Simulation summary

Substitutional Ga on the In site (4-fold site) in InBr$_{2}$ (#52) (site fraction 1/16) was studied in LDA, where its substitution energy E$_{sub}$ equals -0.20 eV.
Within r2SCAN, Sr substituting for Ca in Ca2RhIn3 (R-3m) (1 in 8) is found to have a substitution energy E$_{sub}$ of 0.22 eV.